Simulation summary

r2SCAN run on Y5MgRh4 (P4/mmm, tetragonal) finished: free-carrier plasma energy without interband screening = 3.94 eV, unscreened plasma energy (minimum over polarisation directions) = 3.30 eV, lowest plasmon energy = 11.31 eV, plasmonic quality factor −ε1/ε2 at 633 nm = 0.43, solar-weighted absorptance of an optically thick sample = 41 %, visible light transmission (VLT) through a 10 nm film = 44 %
r2SCAN run on Pd2ZnIn4 (R-3m, rhombohedral) finished: volume-normalized absorption cross section of a small nanosphere in water (400–700 nm) = 16 μm²/μm³, volume-normalized absorption cross section of a small nanosphere in water (700–1350 nm) = 2.4 μm²/μm³